PtSe2 (P-3m1)
functional: r2SCAN
formation energy: -0.4 eV atom⁻¹

Zn2MoO4(TeO3) (P21)
functional: revTPSS
formation energy: -1.5 eV atom⁻¹

Cs2AgVS4 (Fddd)
functional: PBE0
formation energy: -1.1 eV atom⁻¹

InSb2Se4Br (C2/m)
functional: r²SCAN+rVV10
formation energy: -0.5 eV atom⁻¹